Computed values

[r2SCAN] 4H-SiC, Sc–Si defect pair (Sc_Si–Si_C), lowest-energy configuration for each charge state (remark: not checked against measurements): defect relaxation volume in charge state +1 at EF = E_VBM = 18.1 Å3, defect relaxation volume in charge state +1 at EF = E_CBM = 18.5 Å3, dE_f/dε_∥ ((001) biaxial strain, tension positive, charge state +1, EF = E_VBM) = -434 meV/%, strain derivative of the defect formation energy for uniaxial stress along [100] (tensile strain positive), charge state +1, EF at the VBM, minimum over defect orientations = -292 meV/%, max. dE_f/dε over orientations (uniaxial stress ∥ [100], tensile ε > 0, q = +1, EF = E_VBM) = -40 meV/%